Computed values

* Ru3ZnSiGe (space group I4/mmm): vdW-DF-cx DOS within ~0.4 eV of EF 0.616 states/eV per atom
* MgPd2Al (space group P4/mmm): r²SCAN DOS within ~0.4 eV of EF 0.347 states/eV per atom, maximum zone-centre phonon frequency ω_max of the modelled cell 309.1 1/cm
* monoclinic Al2InN3Ti6 (space group #12): HSE DOS within ~0.4 eV of EF 0.331 states/eV per atom, maximum zone-centre phonon frequency ω_max of the modelled cell 631.6 1/cm, Ti2InN–Ti2AlN mixing energy (R-3m endmembers as reference) 3.481 meV/atom
* orthorhombic B4Ca2Co4NO (space group #65), +1.2% [100] uniaxial strain: LDA DOS within ~0.4 eV of EF 0.552 states/eV per atom
* Pd3AlGa2O6 (space group C2/m): HSE DOS within ~0.4 eV of EF 0.079 states/eV per atom, PdGaO2–PdAlO2 mixing energy (R-3m endmembers as reference) 4.251 meV/atom
* tetragonal AuCaCu2Y2 (space group #107), keeping the CaY2Pt2Au lattice: HSE DOS within ~0.4 eV of EF 0.517 states/eV per atom
* tetragonal AuGa2La3 (space group #123): r²SCAN DOS within ~0.4 eV of EF 0.766 states/eV per atom
* tetragonal TiZn3Zr2 (space group #123): HSE DOS within ~0.4 eV of EF 0.359 states/eV per atom
* orthorhombic AsCu3S2Se2 (space group #35): GGA-PBEsol DOS within ~0.4 eV of EF 0.442 states/eV per atom, maximum zone-centre phonon frequency ω_max of the modelled cell 323.9 1/cm, Cu3AsS4–Cu3AsSe4 mixing energy (P-43m endmembers as reference) 5.506 meV/atom
* TaMo5 (space group P2/m): MS-B86bl DOS within ~0.4 eV of EF 0.512 states/eV per atom
* orthorhombic Si2TiZr (space group #26): TM DOS within ~0.4 eV of EF 0.368 states/eV per atom
* tetragonal Hf3In2Zn2Zr (space group #107): HISS DOS within ~0.4 eV of EF 0.597 states/eV per atom, Zr2ZnIn–Hf2ZnIn mixing energy (P4/mmm endmembers as reference) -4.753 meV/atom
* tetragonal Au2HfNb2Ta3 (space group #107): GGA-PBEsol DOS within ~0.4 eV of EF 0.846 states/eV per atom, Hill shear modulus 55.71 GPa, Hill-averaged Young's modulus 152.2 GPa, maximum zone-centre phonon frequency ω_max of the modelled cell 227.1 1/cm, Ta2NbAu–Hf2NbAu mixing energy (P4/mmm endmembers as reference) -3.535 meV/atom, Poisson's ratio from the Hill-averaged bulk and shear moduli 0.366
* cubic Cu3SbTe4 (space group #215): GGA-PBEsol DOS within ~0.4 eV of EF 0.453 states/eV per atom, Hill shear modulus 16.81 GPa, Hill-averaged Young's modulus 45.98 GPa, elastic constant C11 74.22 GPa, elastic constant C12 49.41 GPa, elastic constant C44 20.62 GPa
* orthorhombic Ge2Y (space group #70): r²SCAN DOS within ~0.4 eV of EF 0.340 states/eV per atom, maximum zone-centre phonon frequency ω_max of the modelled cell 228.6 1/cm
* tetragonal BCLa4Ni2Zn2 (space group #139): r²SCAN DOS within ~0.4 eV of EF 0.712 states/eV per atom, maximum zone-centre phonon frequency ω_max of the modelled cell 760.9 1/cm
* trigonal As5P3 (space group #156): HSE06+D3(BJ) DOS within ~0.4 eV of EF 0.130 states/eV per atom, Hill shear modulus 36.22 GPa, Hill-averaged Young's modulus 80.47 GPa, maximum zone-centre phonon frequency ω_max of the modelled cell 413.5 1/cm, enthalpy of mixing ΔH_mix with respect to pure P-3m1 phosphorus and P-3m1 arsenic 34.38 meV/atom, Poisson's ratio from the Hill-averaged bulk and shear moduli 0.111
* Ti2MoWGe4Si4 (space group C222): r²SCAN DOS within ~0.4 eV of EF 0.333 states/eV per atom
* orthorhombic Ge2Hf2NbTa (space group #71): mBEEF DOS within ~0.4 eV of EF 0.462 states/eV per atom
* La6As3P (space group Cm): r²SCAN DOS within ~0.4 eV of EF 0.771 states/eV per atom, maximum zone-centre phonon frequency ω_max of the modelled cell 246.0 1/cm, La3P2–La3As2 mixing energy (P-3m1 endmembers as reference) 1.666 meV/atom
* triclinic MoS4Ta (space group #1): optB88-vdW DOS within ~0.4 eV of EF 0.489 states/eV per atom
* La3YGePTe2 (space group Pm): r²SCAN DOS within ~0.4 eV of EF 0.317 states/eV per atom, maximum zone-centre phonon frequency ω_max of the modelled cell 249.7 1/cm, La4GePTe2–Y4GePTe2 mixing energy (P2/m endmembers as reference) 19.23 meV/atom
* orthorhombic Eu2GeMg2Si (space group #26): r²SCAN DOS within ~0.4 eV of EF 2.071 states/eV per atom, spin polarisation of the electronic states near the Fermi level 97.87 %, Hill shear modulus 36.03 GPa, Hill-averaged Young's modulus 86.85 GPa, largest single-site spin moment (m_max) 6.899 Bohr magnetons, Poisson's ratio from the Hill-averaged bulk and shear moduli 0.205
* tetragonal CoIrNb2 (space group #123): BEEF-vdW DOS within ~0.4 eV of EF 1.031 states/eV per atom, maximum zone-centre phonon frequency ω_max of the modelled cell 258.6 1/cm, NbIr–NbCo mixing energy (P4/mmm endmembers as reference) 4.785 meV/atom